Within HSE06 (relaxed in HSE06), F on O's site in amorphous In-Ga-Zn oxide (In:Ga:Zn = 2:1:2) (at an O site originally bonded to Ga at 1.90 Å, In at 2.04 Å, In at 2.11 Å, Fermi level at the conduction band minimum, against ½F2 and ½O2) (remark: a learned potential made the glass; not checked against measurements; one site in one model) is found to have an E_form, charge state +1 of -1.57 eV. Within r2SCAN + harmonic transition-state theory, He migration by the interstitial mechanism in ZrSi2 [Cmcm] (in the fastest direction, along [001], under 1 bar of He, as if the solution stayed dilute and no compound formed) (remark: not checked against measurements; reaching this path from the most stable site may cost more) is found to have a log₁₀[Φ/(atoms m⁻¹ s⁻¹)] at 100 °C of -43.1, a log₁₀[Φ/(atoms m⁻¹ s⁻¹)] at 400 °C of -16.9 and a log₁₀[Φ/(atoms m⁻¹ s⁻¹)] at 800 °C of -4.6.